formula & space group & system & theory & remark & result & observed \\
\hline
ZnO & - & N in an interstitial position, charge +2, spin 1/2, about Cs symmetry, nucleus: Zn with 4 O at 1.93 to 2.15 Å, 2.88 Å from the atom with the most spin, mean of 2 alike & DD-PBE0 on HSE06 geometries & this charge is never the stable one; the isotropic part lacks core polarization & a$_{iso}$(⁶⁷Zn) 6.97 MHz; b(⁶⁷Zn) (hyperfine convention A∥ = a + 2b) 1.02 MHz & - \\
4H-SiC & P63mc & Y on C's site, 4H polytype, quasi-cubic (k) C site, charge +2, 1 unpaired electron, Y relaxed off the site, no free-carrier scattering, 1e20 defects/cm³, averaged over directions & HSE06 (partly with r2SCAN force constants) + T-matrix and Boltzmann transport & the same calculation in r2SCAN missed its lab check on dopants that give free carriers; the defect's scattering is probably a little low; leaves out scattering by the defect's spin or reorientation; from a small supercell, whose images affect the defect strongly & LTC at 300 K with the defect modelled solely by changes in interatomic force constants 172 W/mK & - \\
interstitial F in the subsurface of Si-terminated TaSi$_2$(10$\bar{1}$2) & - & 1.0 F/nm², most stable site at depth ≤ 2.15 Å & BEEF-vdW on rescaled rev-vdW-DF2 geometries & the same calculation in rev-vdW-DF2 missed its lab check on pure metals; a host atom moved far off its site & formation energy of absorbed fluorine from HF(g) with ½ H$_2$(g) as byproduct (negative means exothermic) 2.17 eV; energy relative to adsorbed F 3.36 eV & - \\
the aqueous cleavage of the Si-O bond of SiF3-OAs(OH)2 (a cluster model of arsenic-doped oxide) by acid hydrolysis with H3O⁺ & - & 3 further explicit waters, etchant at 1 mol/L, associative path & ωB97M-V/SMD//B3LYP-D4 & this method missed its lab check; probably too high, as the hydronium must stay beside the bond & electronic energy of INT3 (adduct) relative to the separated reactants -32.6 kJ mol⁻¹; electronic energy of TS4 (Si–O bond cleavage) relative to the separated reactants -24.3 kJ mol⁻¹; electronic energy of the product complex relative to the isolated reactants -29.9 kJ mol⁻¹ & - \\
TiN & Fm$\bar{3}$m & (113) surface, N-terminated (111) vicinal, no reconstruction, lowest-energy step termination at mid-range μ in PBEsol, lowest CN = 3 (N), N step excess of −0.33 atoms per period over bulk and terrace contributions & PBEsol & not checked against measurements & vacuum work function 4.52 eV & TiN (Fm-3m): work function 4.7 eV \\
tetragonal (P42/nmc) ZrO2 with Ga on 6.25% of the cation sites, Sc on 6.25% of the cation sites and compensating vacancies on 3.12% of the O sites & - & stress-free, one quasi-random Zr28Ga2Sc2O62 cell & LDA & not checked against measurements & calculated bandgap (counting any defect levels) 3.91 eV & - \\
m-HfO$_2$ & - & H-N pair (H$_\text{i}$–N$_\text{O}$), charge-state-specific ground-state geometry & DD-r2SCAN & not checked against measurements & relaxation volume in charge state +2 with the Fermi level at the valence band maximum 2.2 Å^3; relaxation volume (charge state +2, electron reservoir at the CBM) 4.7 Å^3; rate of change of the formation energy with equibiaxial tensile strain in (001), charge +2, Fermi level at the top of the valence band -37 meV/%; rate of change of formation energy with axial tensile strain, stress applied along [100] only, charge +2, electron chemical potential at the valence band maximum 32 meV/% & - \\
cubic SrTiO$_3$ & - & Ru on the Sr site & DD-RSH-CAM & - & shortest Ru–O bond length, q = +4 1.60 Å; Ru off-site displacement, q = +4 0.98 Å; shortest Ru–O bond length, q = +3 1.83 Å; Ru off-site displacement, q = +3 1.13 Å; shortest Ru–O bond length, q = +2 1.88 Å; Ru off-site displacement, q = +2 1.05 Å & - \\
Ca-substituted polar orthorhombic HfO$_2$ with Ca on 3.12% of cation sites and 1.56% of the O sites vacant to compensate it & - & (001) thin film under 0% biaxial strain, one quasirandom Hf$_{31}$CaO$_{63}$ supercell & r2SCAN+rVV10 & - & density (ρ) 10.263 g/cm^3; effective polar phonon wavenumber 308 cm⁻¹ & - \\
clean Si(001)-(2×1) surface & - & reaction PH3(g) → PH2* + H* (dissociative adsorption) at neighbouring atoms of two dimers in one row (bare Si and bare Si), A = 2.36 nm² per surface cell & rev-vdW-DF2//r2SCAN+rVV10 & not checked against measurements & reactant adsorption energy (negative if bound) -1.14 eV & - \\
Cu & Fm$\bar{3}$m & substitutional W on the Cu site at the 1/2⟨110⟩ 60° dislocation, slip vector 1/2⟨110⟩ on (111), line sense along ⟨110⟩, one defect per 7.6 Å of dislocation length & r2SCAN on PBEsol geometries & this method missed its lab check & dislocation binding energy E$_b$ (E$_b$ > 0 means attraction) 0.14 eV & - \\
H interstitial near the interface of SiO$_2$ and Si$_{0.75}$Ge$_{0.25}$(001) strained to Si & - & site in a-SiO$_2$ at 1.9 Å from interface no. 2, bound to 1 O in the +1 state and to 1 Si in the -1 state & HSE06 & one site in one model; a metastable level; a lower state of another sort isn't counted; the H stays a proton, with its electrons on the stack's own atoms; this method missed its lab check; includes rebonding & defect transition level above the valence band of Si$_{0.75}$Ge$_{0.25}$ for charge 0 → +1, without lattice relaxation after the transition -0.02 eV; lattice relaxation energy following the vertical 0 → +1 transition 0.76 eV; mass-weighted displacement ΔQ between charge states +1 and 0 5.8 amu^½ Å & - \\
germanium incorporated substitutionally at one site in the highest atomic plane of the stepped iridium (211) surface & - & - & r2SCAN+rVV10 on rescaled rev-vdW-DF2 geometries & the same calculation in rev-vdW-DF2 missed its lab check on pure metals & substitutional formation energy E$_{form}$ (Ge supplied by solid germanium, Ir removed to solid iridium) -1.96 eV; segregation energy ΔE$_{seg}$ referenced to a like site 4.6 Å beneath the surface (negative values favour this site) -2.48 eV & - \\
one V atom on free-standing monolayer h-BN with a six-atom hole (one ring) whose 6 rim atoms each carry one H & - & at the transition state for passing through & r2SCAN+rVV10 & - & sheet distortion energy (E$_{dist}$) 1.02 eV & - \\
the Σ3 (110) twist grain boundary in rock-salt HfN & - & - & r2SCAN & - & d$_{min}$(Hf-Hf) 3.08 Å; shortest hafnium-nitrogen distance 2.10 Å; d$_{min}$(N-N) 3.00 Å & - \\
GaSb & F-43m & antiphase boundary on (110), under 2% tensile biaxial strain in the plane & PBEsol on r2SCAN geometries & not checked against measurements & fault energy per unit area 158 mJ/m² & - \\
amorphous Al$_2$O$_3$ with 7.2 OH/nm² & - & reaction MoCl5 → MoCl4* + Cl* at a full inhibitor layer of dichlorodimethylsilane (bound by SiMe2Cl2 + H* → SiC2H6Cl* + HCl; 3.6 per nm²), less one molecule per cell,, A = 1.11 nm² per cell & rev-vdW-DF2//r2SCAN+rVV10 & not checked against measurements; one patch of a glass that a learned potential made; the slab has a lower form & transition-state energy referenced to the reactants at infinite separation 0.77 eV; activation energy from the adsorbed state 1.33 eV; ΔE$_{TS}$ = E$_{TS}$(with inhibitor) − E$_{TS}$(without inhibitor), best site on each surface 2.18 eV & - \\
amorphous In-Ga mixed oxide with a molar In-to-Ga ratio of 3:1 & - & O atom (bonded to 2 In and 1 Ga; 1.77 Å from the defect) at interstitial H (charge -1; as a hydroxyl; nearest metals In at 2.6 Å, In at 2.8 Å, In at 2.8 Å, In at 2.9 Å and Ga at 3.0 Å) & HSE06 on r2SCAN geometries & such values missed their lab check; a learned potential made the glass; the structure isn't a minimum in HSE06; it may ionize in a larger cell; metals trap two of the electrons, and in HSE06 such forms are almost never as stable as charge +1; includes a lasting rearrangement of the glass & oxygen-17 quadrupolar coupling C_Q 5.21 MHz & - \\
reaction Co(iPr-dad)2* → Co(iPr-dad)* + iPr-dad* on Al/Co-terminated CoAl(110) & - & iPr-dad: 1,4-diisopropyl-1,4-diazabutadiene & RPBE//rev-vdW-DF2 & DFT didn't follow the whole path & transition-state energy relative to the gas-phase reactant 1.27 eV & - \\
the gas-phase reaction SiCl(CH3)3 + cyclo[OSiH2OSiH2OSiH2] → Si(CH3)3(OSiH2OSiH2OSiH2Cl) & - & second reactant: a molecular model of a siloxane ring of three Si; surface modeled: silica & PW6B95-D3(BJ)//ωB97X-D3(BJ) & not checked against measurements & molar reaction enthalpy Δ$_r$H at T = 298 K -23.4 kJ mol⁻¹ & - \\
InGaZnO$_4$ & P2/m & O-Sn pair (O$_\text{i}$–Sn$_\text{Ga}$), row-ordered Ga/Zn, charge state -1 & r2SCAN & such values missed their lab check & initial-state shift in O 1s core-electron binding energy (ΔCEBE) from its perfect-crystal value, for a single atom 1.0 Å from the defect center -2.30 eV; initial-state O 1s BE shift vs. pristine bulk (one atom at 2.1 Å from the defect center, lower-valued of 2 distinct environments there) -0.99 eV; O 1s BE(defective) − BE(pristine), initial state only, single atom, higher-valued of 2 kinds of site at 2.1 Å from the defect centre -0.93 eV; initial-state shift in O 1s core-electron binding energy (ΔCEBE) from its perfect-crystal value, for a single atom 2.2 Å from the defect center -0.18 eV; initial-state shift in O 1s core-electron binding energy (ΔCEBE) from its perfect-crystal value, for a single atom 2.6 Å from the defect center -0.13 eV; initial-state shift in O 1s core-electron binding energy (ΔCEBE) from its perfect-crystal value, for a single atom 3.0 Å from the defect center -0.01 eV & - \\
TiAlN$_2$ & I4$_1$/amd & vacancy-mediated migration of Ru, ordered-alloy cell, substitutional defect at N as a complex with a N monovacancy & RPBE on r2SCAN geometries & the same calculation in r2SCAN missed its lab check; a lower path may be missing; diffusion in real samples may be far faster & activation energy of diffusion with equilibrium vacancies, referenced to N$_2$ 5.28 eV & - \\
reaction GaCl$_2$I(g) + e⁻ → GaCl$_2$(g) + I⁻(g) & - & - & B2GP-PLYP-D3(BJ)//ωB97X-D3(BJ) & not checked against measurements & thermodynamic threshold (T = 0 K) 0.03 eV & - \\
bare RuAl(110) & - & surface Al atom (bonded to 6 Ru and 4 Al, and to Ta of the adsorbate; 0.1 Å below the adsorbate-free surface's top heavy atom; one of 2 alike) beside intact adsorbed Ta(NMe2)5, coverage 1.00 per nm² & r2SCAN ΔSCF on r2SCAN+rVV10 geometries & its lab check passed, but had no case like this; at best metastable, as a reacted form is lower & E$_B$(Al 2p3/2) − E$_B$(substrate Al 2p3/2) 0.07 eV; initial-state term of ΔE$_B$(Al 2p3/2) relative to the substrate line 0.25 eV; Al 2p3/2 XPS shift due to final-state effects, measured from the substrate's own peak -0.18 eV & - \\